Simulation summary

At the PBEsol level, SnAl2SrO6 (R-3) shows an atomic volume of 13 Å³/atom.

According to r2SCAN+SOC, HfK2F4Br2 (C2/m) has an atomic volume of 27 Å³/atom.

At the PET-OMat-S (machine-learned potential) level, ZnHg3CdS5 (R3m) shows an atomic volume of 25 Å³/atom.

According to PET-OMat-S (machine-learned potential), AgCuB2S2Se2 (C2) (+0.8% equibiaxial strain in (010)) has an atomic volume of 17 Å³/atom.